## MgCdS2 in P4/mmm
r2SCAN results
calculated band gap: 0.7 eV

## InGa7Sn2 in Cmmm, Sn-119 Moessbauer spectrometry
r2SCAN results
isomer shift against CaSnO3 or SnO2 (Sn): 2.75 mm/s
quadrupole splitting (Sn): -0.23 mm/s
field gradient Vzz (Sn): 2.57 ×10²¹ V/m²
field gradient's asymmetry (Sn): 0.63

## CaIn2Te4 in I422
r2SCAN+rVV10 results
distance to the next valence band: 0.01 eV

## Rh2Zn3Sn2 in P63/mmc
r2SCAN results
elastic constant (C11): 176 GPa
elastic constant (C12): 106 GPa
elastic constant (C13): 93.6 GPa
elastic constant (C33): 192 GPa
elastic constant (C44): 43.3 GPa